First-principles data

* orthorhombic W₂Nb₃ (space group Fmmm, #69), (001) in-plane biaxial strain of -1%: PBE average DOS within approximately ±0.2 eV of the Fermi level 0.739 states/eV per atom
* HfVN2F2 (space group Pm): PW91 average DOS within approximately ±0.2 eV of the Fermi level 0.385 states/eV per atom, spin polarization P close to the Fermi level 100 %, maximum spin magnetic moment on a single atom 0.976 μB
* Ga (space group I-43d), +1.6% uniaxial strain along [111]: LDA average DOS within approximately ±0.2 eV of the Fermi level 0.412 states/eV per atom
* PdNi3Si4 (space group Pm), +2% uniaxial strain along [001]: PBEsol (remark: doubtful: the k-mesh, or the interpolation on it, may be too coarse) average DOS within approximately ±0.2 eV of the Fermi level 0.308 states/eV per atom